LAK with a full core hole on r2SCAN geometries run on InGaZnO₄ (amorphous, low density, 4.75 g/cm³), O atom (neighbours Ga at 1.79 Å (which has 4 O), Ga at 1.85 Å (4 O), In at 2.08 Å (6 O)), pristine structure from quench run 7, 1 eV line broadening, absolute energy scale set by the measured peak of ZnO (remark: not checked against measurements; a learned potential made the glass) finished: maximum cross-section σ_max of the 1st of 4 O K-edge absorption peaks = 1.00 Mb, O K-edge absorption cross section at the 2nd of 4 peaks = 0.86 Mb, O K-edge XAS peak height (absolute cross section, 3rd of 4 peaks) = 0.90 Mb, O K-edge XAS peak cross-section (peak 4 of 4) = 0.48 Mb
CCSD(T)//ωB97X-D3(BJ) run on the gas-phase oxygen transfer IrCl3 + N2O → IrOCl3 + N2 (remark: the same calculation in ωB97M-V missed its lab check on activation energies; a large T1 diagnostic; strong spin-orbit coupling is left out; a far lower saddle may exist; its basis overbinds saddles with such heavy atoms, so the barrier is probably too low) finished: transition-state enthalpy relative to the separated reactants at 298 K for the triplet pathway = 31.1 kJ/mol
r2SCAN run on an O vacancy near the interface of amorphous ZrO2 on amorphous Al2O3, 0.1 Å into the amorphous Al2O3 from interface 1 (remark: one site in one model; one charge is only metastable; the glass itself may hold the carrier; the defect moves or rebonds away from this site; a nearby site is lower; a lower state of another sort isn't counted; the same calculation in HSE06 missed its lab check) finished: E(+1/0) − E_V, with E_V of amorphous ZrO₂ = 4.76 eV
DD-PBE0 on HSE06 geometries run on ZrSiO4 (I41/amd), F on O's site next to La on Zr's site, charge -1, spin 1/2, about Cs symmetry, nucleus: O with 1 Si at 1.62 Å and 2 Zr at 2.06 to 2.35 Å, 2.35 Å from the atom with the most spin (remark: this charge is never the stable one) finished: ¹⁷O isotropic hyperfine coupling constant = 1.10 MHz, electron–nuclear dipolar coupling constant T for ¹⁷O (A∥ = A_iso + 2T) = -1.03 MHz, oxygen-17 quadrupole coupling constant (QCC) = -3.03 MHz, Voronoi spin population of the atom = 0.013 electrons
r2SCAN on HSE06 geometries run on monoclinic HfO2 (P21/c), Sn on Hf's site next to W on Hf's site, charge 0, spin 1, about C1 symmetry, nucleus: O with 1 W at 2.04 Å, 1 Hf at 2.05 Å and 1 Sn at 2.10 Å, 2.04 Å from the atom with the most spin (remark: in a test radical the isotropic part was over 25% off the all-electron value) finished: ¹⁷O isotropic hyperfine coupling constant = -2.78 MHz, electron–nuclear dipolar coupling constant T for ¹⁷O (A∥ = A_iso + 2T) = -4.09 MHz
r2SCAN+rVV10 run on Ir(111) (clean surface), surface Ir atom (bonded to 9 Ir, and to Cl of the adsorbate; level with the adsorbate-free surface's top heavy atom; one of 6 alike) beside the adsorbed product of the step MoCl4* → MoCl3* + Cl* (earlier: MoCl5 dissociates at its bond to Cl), coverage = 0.98/nm2 (remark: the product may have lower forms) finished: minimum Ir–Ir bond length = 2.66 angstrom, largest bond length d(Ir–Ir) = 2.78 angstrom, distance from surface Ir to the bonded Cl atom of the adsorbate = 2.44 angstrom
r2SCAN run on amorphous In-Ga-Zn oxide (In:Ga:Zn = 5:1:6), O atom (bonded to 4 In; 3.37 Å from the defect) at an O vacancy with one H 3.2 Å away (charge -1; as H on metal; the missing O was bonded to 1 In, 1 Ga and 1 Zn; the metals nearest to the vacant site are In at 1.7 Å, In at 2.0 Å, In at 2.3 Å, Zn at 2.3 Å and Zn at 3.7 Å) (remark: such values missed their lab check; a learned potential made the glass; the structure isn't a minimum in HSE06; metals trap two of the electrons, and in HSE06 such forms are almost never as stable as charge +1) finished: ¹⁷O quadrupole coupling C_Q (eQV_zz/h) = 2.09 MHz, electric-field-gradient (EFG) asymmetry η = 0.81
r2SCAN on r2SCAN+rVV10 geometries run on (11̄02) face of alpha-phase Al₂O₃, hydroxylated to 4.1 terminally bound and 4.1 bridge-bonded OH per nm², Si atom (in C3H9Si; bonded to 3 C, and to O of the surface) of reacted SiMe3Cl (split into C3H9Si (on O) and Cl (on Al)), coverage = 0.82/nm2 (remark: other products may be lower) finished: ground-state QTAIM charge of Si = 2.89 e, Q_Bader of Si (final state, incl. core-hole charge) = 2.14 e, Bader electron gain ΔN of the adsorbate in response to core ionization (overestimates the transferred charge) = 0.21
harmonic transition-state theory on optB88-vdW//rev-vdW-DF2 run on SiH₂Cl₂* → SiHCl₂* + H* on Si-terminated PtSi(011) (b < a < c) with 15.8 Si nm⁻² preadsorbed, A = 1.58 nm² (remark: the same calculation in rev-vdW-DF2 missed its lab check on clean surfaces' barriers; the surface itself rearranges; the layer rearranges into a higher form than its reference, and a lower one may exist; the layer rearranges into a lower form than its reference; an adsorbed state may be short-lived; the search may have missed a lower arrangement of the layer) finished: log₁₀(k_−1/s⁻¹), reverse step, per site with θ = 1 for each reacting adsorbate, T = 300 °C = -4.4
RPBE//rev-vdW-DF2 run on HCO on the mixed silicon/titanium-terminated Ti₅Si₃ (0001) surface (remark: the same calculation in rev-vdW-DF2 missed its lab check; the program warned about an electronic state) finished: ΔE_f (vs. CH₄(g), H₂O(g), H₂(g)) = 0.33 eV
HSE06 run on anatase TiO2 (I41/amd), Mg on Ti's site next to N on O's site, charge 0, spin 1/2, about Cs symmetry, nucleus: Ti with 6 O at 1.90 to 1.97 Å, 4.5 Å from the atom with the most spin, mean of 2 alike finished: A_iso(⁴⁷Ti) = -0.48 MHz, ⁴⁷Ti anisotropic hyperfine coupling b (A∥ = a + 2b) = -0.10 MHz, ⁴⁷Ti quadrupolar coupling constant = 11.7 MHz, EFG asymmetry (V_xx − V_yy)/V_zz = 0.64, Voronoi spin population of the atom = 0.000 electrons
r2SCAN (VASP) run on Ag (Fm3̄m), Zn replacing Ag at the coherent twin interface with (111) twin plane (remark: this method missed its lab check) finished: Δγ per 1% of sites (dilute random solution estimate) = -0.5 mJ/m²